Calculated properties

Task: estimate the PET-MAD-S 1.6 (machine-learned potential) result for MgCdGa4O8 in F-43m.
Answer: lowest zone-center optical phonon frequency (negative if imaginary) 132.1 cm⁻¹, isotropic average of the lattice thermal conductivity tensor at 300 K 9.423 W/m·K and average κL at 300 K (isotopically pure) 9.541 W/m·K

Task: estimate the DFT (PBEsol) result for ScPt2Ga4 in R-3m.
Answer: computed Eg 0.00 eV

Q: What does r²SCAN+D3(BJ) give for Cs₃NbSe₃Te in R3m?
A: The total (electronic + ionic) dielectric constant is 7.7.

Task: estimate the r2SCAN meta-GGA result for the Rb-Ag compound RbAg₅ in P6/mmm.
Answer: direction-averaged ωp 5.315 eV, free-carrier plasma energy in the ab plane 4.674 eV, Drude plasma energy ħω_p along the c axis 6.408 eV, orientationally averaged ρλ figure of merit 17.43 10⁻¹⁶ Ω m², in-plane ρ0 × λ (⊥ c) 21.08 10⁻¹⁶ Ω m² and out-of-plane (c-axis) ρλ product 12.94 10⁻¹⁶ Ω m²

Q: What does HSE06@PBE give for magnesium cadmium sulfide (MgCd₂S₃) in P3m1 (under biaxial strain of +2.4% in the (0001) plane)?
A: The computed minimum direct band gap is 2.455 eV.

Task: estimate the PET-OMAD-S (machine-learned potential) result for Ag₂CdSnSSe₃ in Cm.
Answer: incompressibility 53 GPa

Task: estimate the DFT (PBEsol) result for K2V2Br5Cl in Amm2 (remark: not the ground state; without LO-TO splitting).
Answer: top zone-centre optical mode 308 cm⁻¹

Task: estimate the DFT-LDA result for Ga₂AlAsSe₃ in Cm.
Answer: heat of formation -0.57 eV per atom

Task: estimate the optPBE-vdW result for ordered PbSe₀.₅Te₀.₅ in Pmm2.
Answer: atomic volume 33.7 A^3/atom

Q: What does r2SCAN meta-GGA give for SnSi5Ge4 in Imm2?
A: The atomic volume is 22.4 A^3/atom.

Task: estimate the SevenNet-l3i5 (machine-learned potential) result for PbTl₂Se₂O₈ in R-3m.
Answer: lowest zone-center optical phonon frequency (negative if imaginary) -40.71 cm⁻¹

Task: estimate the r2SCAN meta-GGA result for niobium aluminum indium carbide (Nb₆Al₂InC₃) in Cm.
Answer: mean nearest-neighbour (NN) distance of indium for a coordination number of 12 3.030 Å and mean nearest-neighbour (NN) distance of aluminum for a coordination number of 12 3.023 Å

Q: What does rVV10 give for HfSnTiSe6 in Cm (remark: doubtful: the cell and its end members may not have kept one structure)?
A: The enthalpy of mixing ΔH_mix from the C2/m end members Hf₂TiSe₆ and Sn₂TiSe₆ is 8.664 meV per atom.

Task: estimate the PET-MAD-S 1.6 (machine-learned potential) result for Ga3AlNSb3 in Pm.
Answer: atomic volume 23.3 A^3/atom

Q: What does PET-MAD-S 1.6 (machine-learned potential) give for ordered Sn₀.₅Ge₀.₂₅Si₀.₂₅ in Cm (remark: without LO-TO splitting)?
A: The top zone-centre optical mode is 249 cm⁻¹.

Task: estimate the SG4 result for AgPS in Pnma (+1.2% biaxial strain in the (001) plane).
Answer: atomic volume 20.1 A^3/atom

Q: What does HSE06 hybrid DFT give for ScZn3GaO6 in R3m?
A: The computed minimum direct band gap is 3.389 eV and the hole effective mass (harmonic mean over directions) is 1.150 mₑ.

Task: estimate the HISS+SOC result for the Nb-Ta-W compound NbTa₂W₃ in Cmm2.
Answer: atomic volume 16.8 A^3/atom

Q: What does r2SCAN meta-GGA give for MgZn₄Se₃Te₂ in R3m?
A: The heat of formation is -0.78 eV per atom.

Task: estimate the SevenNet-0 (machine-learned potential) result for cerium carbide (CeC₂) in I4/mmm.
Answer: lowest zone-center optical phonon frequency (negative if imaginary) 241.5 cm⁻¹

Q: What does HSE06+D3(BJ) give for platinum titanium niobium sulfide (PtTiNb₂S₈) in P3m1 (under biaxial strain of +1.2% in the (0001) plane)?
A: The density of electronic states g(E) within roughly 0.4 eV on either side of the Fermi level is 0.301 states/eV per atom, the energy difference ΔE with respect to the unstrained lattice is 3.498 meV per atom and the ⟨σ∥⟩ (tension positive) is 2.488 GPa.

Task: estimate the PET-MAD-S 1.6 (machine-learned potential) result for AlGa₃N₂AsSb in Pmm2.
Answer: Debye characteristic temperature from elastic data 339.4 K

Task: estimate the SevenNet-0 (machine-learned potential) result for the Nb-Mo compound Nb₂Mo₃ in I4/mmm.
Answer: lowest zone-center optical phonon frequency (negative if imaginary) 95.53 cm⁻¹

Task: estimate the DFT-LDA result for rock-salt BaO in Fm-3m (under biaxial strain of -1.2% in the (001) plane).
Answer: lowest zone-center optical phonon frequency (negative if imaginary) 46.53 cm⁻¹, mean clamped-ion dielectric constant 4.326, directionally averaged long-wavelength refractive index 2.080 and Δn (ne − no) -0.014
Experimentally, unstrained BaO (Fm-3m) has an electronic permittivity of 4 (square of refractive index). Experimentally, unstrained BaO (rock-salt, Fm-3m) has a refractive index of 1.98 (at 589 nm).

Task: estimate the DFT (PBEsol) result for SrAsH in P2₁/m (under biaxial strain of +0.8% in the (010) plane).
Answer: computed minimum direct band gap 0.502 eV

Task: estimate the TM result for Mn2Fe4Al3In3 in I4/mmm.
Answer: density of electronic states g(E) within roughly 0.4 eV on either side of the Fermi level 0.774 states/eV per atom, spin polarization P close to the Fermi level -46.86 % and largest local magnetic moment (spin contribution) 2.562 μ_B

Task: estimate the r2SCAN meta-GGA result for Ca4Ir2Pt2C3N in Fmmm (on the lattice of Sr4Ir2Pt2C3N) (remark: without LO-TO splitting).
Answer: top zone-centre optical mode 945 cm⁻¹

Task: estimate the DFT-LDA result for the Ti-Zr-Sn-Bi compound TiZrSn₂Bi₂ in P4mm (remark: doubtful: it includes the strain energy of another functional's geometry).
Answer: heat of formation -0.33 eV per atom

Q: What does DFT (PBEsol) give for cobalt aluminum fluoride (CoAlF₆) in R-3?
A: The lowest zone-center optical phonon frequency (negative if imaginary) is 109.7 cm⁻¹.

Q: What does DFT (PBEsol) give for barium strontium calcium oxide (BaSr₂CaO₄) in Cmmm?
A: The speed of sound (shear waves, polycrystal) is 3.242 km/s and the Debye characteristic temperature from elastic data is 418.2 K.

Task: estimate the PBEsol+D3(BJ) result for Al₃B₄N₇ in R3m (under an applied pressure of 5 GPa).
Answer: computed minimum direct band gap 3.940 eV

Q: What does r2SCAN meta-GGA give for ordered MgSe₀.₅Te₀.₅ in I-42d?
A: The heat of formation is -1.25 eV per atom.